## LuNiAl [P-62m]
DFT (r2SCAN) results
average QTAIM charge of Lu: 1.49 e
average QTAIM charge of Ni: -2.19 e
average QTAIM charge of Al: 0.70 e

## Rb2MgV3F12 [C2/m]
r²SCAN+U results
average QTAIM charge of Rb: 0.94 e
average QTAIM charge of Mg: 1.80 e
average QTAIM charge of V: 1.98 e
average QTAIM charge of F: -0.80 e

## ordered Cs2.5Na0.5As [P63/mmc]
r²SCAN+rVV10 results
average QTAIM charge of Cs: 0.63 e
average QTAIM charge of Na: 0.71 e
average QTAIM charge of As: -1.94 e

## NaCdIrCl6 [P-31c]
r²SCAN+rVV10 results
average QTAIM charge of Na: 0.89 e
average QTAIM charge of Cd: 1.21 e
average QTAIM charge of Ir: 1.07 e
average QTAIM charge of Cl: -0.53 e

## La4AsSe3 [I4/mmm]
r²SCAN+rVV10 results
average QTAIM charge of La: 1.58 e
average QTAIM charge of As: -1.82 e
average QTAIM charge of Se: -1.49 e

## CeRhGa [Pnma]
DFT (r2SCAN) results
average QTAIM charge of Ce: 1.31 e
average QTAIM charge of Rh: -1.17 e
average QTAIM charge of Ga: -0.14 e

## Hf6FeIn2 [P-62m]
DFT (r2SCAN) results
average QTAIM charge of Hf: 0.87 e
average QTAIM charge of Fe: -2.25 e
average QTAIM charge of In: -1.48 e

## LaY6Al2 [C2/m]
DFT (r2SCAN) results
average QTAIM charge of La: 0.76 e
average QTAIM charge of Y: 0.58 e
average QTAIM charge of Al: -2.13 e